Simulation summary

* magnesium zinc oxide MgZn$_2$O$_3$ (Pmm2), substitutional N impurity at the O site (site 4 of 4), 1 in 24: revPBE+D3(BJ) net spin moment of the cell 1 μB, largest spin moment on one atom 0.645 μB